Computed values

- CaYPd2Sn2 (No. 164): PET-MAD-S 1.6 (machine-learned potential) minimum optical phonon frequency ω_min at the Γ point (imaginary modes negative) 12.34 cm⁻¹
- LuIrFeB2 (No. 119): HSE06 minimum optical phonon frequency ω_min at the Γ point (imaginary modes negative) 73.49 cm⁻¹
- Fe6PtPdMn2 (P4mm): MACE-MPA-0 (machine-learned potential) minimum optical phonon frequency ω_min at the Γ point (imaginary modes negative) 53.51 cm⁻¹
- FePd2Ni5 (No. 139): EAM (force field) minimum optical phonon frequency ω_min at the Γ point (imaginary modes negative) 113.9 cm⁻¹
- AuSbO2 (No. 166): PBEsol minimum optical phonon frequency ω_min at the Γ point (imaginary modes negative) -71.76 cm⁻¹
- LaMgAl4 (No. 216): PBEsol minimum optical phonon frequency ω_min at the Γ point (imaginary modes negative) 136.4 cm⁻¹
- Sc5HfAu4 (No. 123): PET-OMat-S (machine-learned potential) minimum optical phonon frequency ω_min at the Γ point (imaginary modes negative) 38.49 cm⁻¹
- Li4ZnP2 (R-3m): MACE-MPA-0 (machine-learned potential) minimum optical phonon frequency ω_min at the Γ point (imaginary modes negative) 57.84 cm⁻¹
- Co2Ag3Al2 (No. 12): MACE-MPA-0 (machine-learned potential) minimum optical phonon frequency ω_min at the Γ point (imaginary modes negative) 74.80 cm⁻¹
- Fe3SiTe2 (No. 194): r2SCAN+rVV10 minimum optical phonon frequency ω_min at the Γ point (imaginary modes negative) 18.47 cm⁻¹
- AlGa (No. 166), -1% biaxial strain in the (0001) plane: PBEsol (remark: doubtful: the k-mesh, or the interpolation on it, may be too coarse) minimum optical phonon frequency ω_min at the Γ point (imaginary modes negative) 90.85 cm⁻¹
- Y2Pd6In (No. 164): PBEsol minimum optical phonon frequency ω_min at the Γ point (imaginary modes negative) 75.39 cm⁻¹
- Co3Ni4Pd (P2/m): EAM (force field) minimum optical phonon frequency ω_min at the Γ point (imaginary modes negative) 118.3 cm⁻¹
- Ni2CuSn (Fm-3m): LDA minimum optical phonon frequency ω_min at the Γ point (imaginary modes negative) 164.8 cm⁻¹
- Ca4P2BrCl (No. 82): MACE-MPA-0 (machine-learned potential) minimum optical phonon frequency ω_min at the Γ point (imaginary modes negative) 54.70 cm⁻¹
- LiIrS2 (No. 164): r2SCAN+D3(BJ) minimum optical phonon frequency ω_min at the Γ point (imaginary modes negative) 181.1 cm⁻¹, one-third of the trace of the high-frequency dielectric tensor 10.28, zero-frequency electronic refractive index (directional average) 3.207